Q: What does RPBE//rev-vdW-DF2 give for the step from cyclo[C(CHC)CHCHCHCHCH]* and O* (initial state) to cyclo[C(CC)CHCHCHCHCH]* and OH* (final state) on the Mo(111) facet (remark: not checked against measurements)?
A: The ΔE_rxn (species adsorbed separately) is 0.36 eV.

Task: estimate the rev-vdW-DF2 result for the reaction Ru(PhEt)* → Ru(cyclo[C(CH2CH2)CHCHCHCHCH])* + H* on Ru(10-15) (PhEt: ethylbenzene) (remark: this method puts whole depositions too far uphill).
Answer: ΔE_rxn (species adsorbed separately) -0.34 eV

Task: estimate the rev-vdW-DF2//r2SCAN+rVV10 result for the reaction O-H* + HfCp(NMe2)3 → O-Hf(C5H5)(NMe2)2* + HNMe2 (HfCp(NMe2)3 = (cyclopentadienyl)tris(dimethylamido)hafnium) at a full inhibitor layer of 1,2,4-triazole (bound by triazole + OH* → C2H2N3* + H2O; 3.4 per nm²) on amorphous SiO2 with 4.1 OH/nm² (1.45 nm² cell) (remark: not checked against measurements; one patch of a glass that a learned potential made; the slab has a lower form).
Answer: overall reaction energy, separated reactants to separated products 0.06 eV

Task: estimate the RPBE//rev-vdW-DF2 result for the reaction W(N(CH3)2)* → W(CH3NCH2)* + H* on W(110) (remark: this method puts whole depositions too far uphill).
Answer: ΔE_rxn (species adsorbed separately) -0.56 eV